| Formula | Symmetry | System | Theory | Remark | ΔHf [eV atom⁻¹] |
|---|---|---|---|---|---|
| BaZn2Al | R3m | - | rMS-RPBEl | doubtful: it includes the strain energy of another functional's geometry | -0.16 |
| CaP3 | C2/m | - | r²SCAN | - | -0.75 |
| NbWTe4 | Cm | two-dimensional (2D) nanosheet, 1 layer | PET-MAD-S 1.6 (machine-learned potential) | doubtful: it includes the strain energy of another functional's geometry | -0.30 |
| Sc5RuPd4 | P4/mmm | - | vdW-DF-C09 | doubtful: it includes the strain energy of another functional's geometry | -0.89 |
| ordered Zr2.5Ti0.5Ir | P-4m2 | - | HSE | doubtful: it includes the strain energy of another functional's geometry | -0.46 |
| Cd4ZnSe2S3 | P1 | - | PBEsol+D3(BJ) | doubtful: it includes the strain energy of another functional's geometry | -0.61 |
| CaCo2SiGe | I4mm | - | HSE | - | -0.34 |
| Sc3CoAu2 | P4/mmm | - | N12 | doubtful: it includes the strain energy of another functional's geometry | -0.56 |
| ordered Si0.25Ge0.75 | I-42d | - | vdW-DF3-opt1 | doubtful: it includes the strain energy of another functional's geometry | 0.01 |
| Zr4NiZn3 | P4/mmm | - | r²SCAN | - | -0.30 |
| MgCd4Te5 | R3m | - | MACE-MPA-0+D3(BJ) (machine-learned potential) | - | -0.44 |
| CaYS2 | P63/mmc | - | r²SCAN | - | -2.32 |